First-principles data

In$_{15}$MnSb$_{8}$P$_{8}$ (C2, No. 5) by r²SCAN+rVV10 -> computed bandgap 0.00 eV
ErBi₂O₄Cl (P4/mmm, No. 123) by HSE -> D$_{calc}$ 8.61 g cm⁻³, E$_{compound}$ − E$_{competing}$ phases -65 meV/atom
TeSe$_{4}$ (Cc, No. 9) by r²SCAN+rVV10 -> D$_{calc}$ 4.56 g cm⁻³, E$_{compound}$ − E$_{competing}$ phases 116 meV/atom, cohesive energy E$_{c}$ 2.54 eV atom⁻¹
Cs₂NaAsBr₆ (Fm3̄m, No. 225), (111) facet, atoms: as cut, against: water by r²SCAN+rVV10 -> ionization energy (IE) calculated with a semilocal XC functional 4.73 eV, depth of the conduction band minimum below the vacuum level in semilocal DFT 2.01 eV, conduction-band margin for HER at pH 7 without a hybrid functional 2.01 eV, VBM depth below the O₂/H₂O level at pH 7 (semi-local functional) -0.53 eV, lower of the HER and OER driving forces at pH 7 without a hybrid functional -0.53 eV